wurtzite GaN (P63mc), vacancy of Ga next to a vacancy of N, charge +1, spin 1/2, about C1 symmetry, nucleus: Ga with 4 N at 1.94 to 1.95 Å, 3.5 Å from the atom with the most spin; HSE06; e²qQ/h for ⁶⁹Ga -2.26 MHz; η_EFG 0.37; net spin within the atom's Voronoi cell -0.002 electrons; local p-channel spin population (PAW-sphere projection) -0.001 electrons
beta-gallium oxide, Mn_Ga center, charge +1, spin 3/2, on the Ga site with 6 O at a mean 2.00 Å, about Cs symmetry, nucleus: Ga with 4 O at 1.82 to 1.89 Å, 3.31 Å from the atom with the most spin; HSE06; e²qQ/h for ⁶⁹Ga 17.3 MHz; η_EFG 0.33; net spin within the atom's Voronoi cell 0.003 electrons; s contribution to the site's PAW-sphere spin magnetisation 0.001 electrons; local p-channel spin population (PAW-sphere projection) 0.002 electrons
IGZO (P2/m), V_Ga–W_In, Ga and Zn ordered in rows, charge +2, spin 1, on the In site with 6 O at a mean 2.19 Å, about C1 symmetry, nucleus: Ga with 5 O at 1.86 to 2.17 Å, 4.01 Å from the atom with the most spin; DD-PBE0 on HSE06 geometries; e²qQ/h for ⁶⁹Ga -13.3 MHz; net spin within the atom's Voronoi cell -0.010 electrons